Crystal, Space group, Method, Volume per atom [Å3/atom]
ThMnZnGe2, P42/mmc, r2SCAN meta-GGA, 18.9